When Cs$_{2}$NaMnF$_{6}$ (I4/mmm) is calculated with r²SCAN+U, the mean force-constant self-term for Cs is 54 N/m, the mean force-constant self-term for Na is 38 N/m, the mean force-constant self-term for Mn is 385 N/m and the mean force-constant self-term for F is 85 N/m. We ran r²SCAN+rVV10 on C$_{18}$H$_{14}$MnN$_{8}$O$_{4}$ (P-1) and found that its mean force-constant self-term for Mn is 126 N/m, its mean force-constant self-term for C is 817 N/m, its mean force-constant self-term for O is 522 N/m, its mean force-constant self-term for N is 641 N/m and its mean force-constant self-term for H is 238 N/m. We ran r²SCAN+U on VSiF$_{6}$ (R-3) and found that its mean force-constant self-term for V is 239 N/m, its mean force-constant self-term for Si is 625 N/m and its mean force-constant self-term for F is 197 N/m. When W2O3(PO4)2 (Pnma) is calculated with r2SCAN, the mean force-constant self-term for W is 803 N/m, the mean force-constant self-term for P is 986 N/m and the mean force-constant self-term for O is 360 N/m.